DFT results

With N12-SX, we obtain for the (010) surface of CuBSe2 in Pna21 (11.0 Å film) a calculated band gap of 2.50 eV.

With HSE06+D3, we obtain for orthorhombic TeSeO4 in Pmc2_1, orthorhombic a calculated band gap of 4.78 eV.

With HSE06, we obtain for the (11-20) surface of MgBe2P2 in P-3m1 (12.7 Å film) a calculated band gap of 1.41 eV.

Calculations on the (100) surface of monoclinic Ge2Si in C2, monoclinic (H-passivated thin film, t = 8.3 Å) with HISS yield a calculated band gap of 2.63 eV.

Calculations on the (001) surface of monoclinic CaLaAgSe3 in P2_1/m, monoclinic (d_slab = 17.9 Å) with N12-SX yield a calculated band gap of 1.68 eV.

Calculations on the (100) surface of tetragonal YAu2Ga2 in I4/mmm, tetragonal (d_slab = 6.0 Å) with r2SCAN+SOC yield a calculated band gap of 0.00 eV.

With HSE06, we obtain for the (110) surface of tetragonal CdHgTe2 in I-42d, tetragonal (d_slab = 13.8 Å) a calculated band gap of 1.37 eV.

Calculations on the (010) surface of orthorhombic Rh5Sn in Cmmm, orthorhombic (d_slab = 11.6 Å) with HSE06 yield a calculated band gap of 0.00 eV.

With HSE06, we obtain for monoclinic Cs3Rb2I5 in C2/m, monoclinic a calculated band gap of 4.81 eV.

Calculations on the (11-20) surface of trigonal Au3Ag3In2 in P3m1, trigonal (d_slab = 7.4 Å) with WC yield a calculated band gap of 0.00 eV.

Calculations on tetragonal YCu4 in I4/mmm, tetragonal with BEEF-vdW yield a calculated band gap of 0.00 eV.

With rev-vdW-DF2, we obtain for SiGeS2Se2 in P21 a calculated band gap of 1.73 eV.

With r2SCAN+D3(BJ), we obtain for In4Sb2Te9 in C2/m a calculated band gap of 0.00 eV.

With HSE06+D3, we obtain for a sheet of Na2H6PtO6 in P-3 (2 layers) a calculated band gap of 4.82 eV.

With HSE06, we obtain for the (10-10) surface of hexagonal Pt5Ni in P-62m, hexagonal (d_slab = 12.2 Å) a calculated band gap of 0.00 eV.

Calculations on the (010) surface of monoclinic Ti5V3C2N2 in Cm, monoclinic (d_slab = 10.2 Å) with SOGGA yield a calculated band gap of 0.00 eV.